Compound, System, Theory, Remark, E_seg relative to a substitutional site in bulk Al3Sc (negative if bound) [eV]
Al_Sc substitution at the CSL Σ3 (112)[1-10] symmetric tilt boundary in Al3Sc with the L1_2 structure, "antisite on the Sc sublattice, 3.5 Å from the boundary plane, areal density 1/1.64 nm⁻²", r2SCAN meta-GGA, not checked against measurements, -0.23